DFT results

DFT-r2SCAN gives the indium arsenide (110)–V₃Ir interface an interfacial energy σ of 1.18 J m-2. DFT-r2SCAN predicts that the α-Ga₂O₃(112̄0)–HfMo₂ interface has an interfacial energy σ of -3.22 J m-2. DFT-r2SCAN predicts that CuAl on ZnS(001) has an interfacial energy σ of 0.72 J m-2. DFT-r2SCAN predicts that the gallium nitride (101̄0)–titanium diboride interface has an interfacial energy σ of 2.16 J m-2. DFT-r2SCAN predicts that the AlGaN₂(101̄0)–nitinol interface has an interfacial energy σ of -0.42 J m-2. DFT-r2SCAN predicts that the AlGaN₂(0001)–PtZn interface has an interfacial energy σ of 1.41 J m-2. DFT-r2SCAN predicts that the gallium nitride (0001̄)–titanium diantimonide interface has an interfacial energy σ of 0.40 J m-2. DFT-r2SCAN predicts that the silicon(001)–La₅Si₃ interface, with N segregation has an interfacial energy σ of -0.40 J m-2. DFT-r2SCAN gives the zinc oxide (0001)–vanadium diantimonide interface an interfacial energy σ of 0.33 J m-2. DFT-r2SCAN gives the cadmium sulfide (0001)–copper interface an interfacial energy σ of 0.84 J m-2. DFT-r2SCAN predicts that ZrGa2 on Si(111) has an interfacial energy σ of 0.70 J m-2. DFT-r2SCAN predicts that the 4H-SiC(0001̄)–Rh₃Te₂ interface has an interfacial energy σ of 0.70 J m-2. DFT-r2SCAN gives Ag3Sb on Ge(001) an interfacial energy σ of 0.56 J m-2. DFT-r2SCAN predicts that the gallium arsenide (110)–cobalt disilicide interface has an interfacial energy σ of 1.46 J m-2. DFT-r2SCAN predicts that Hf2Ni on GaAs(001) has an interfacial energy σ of -0.05 J m-2. DFT-r2SCAN gives the aluminum arsenide (001)–molybdenum interface an interfacial energy σ of 1.65 J m-2.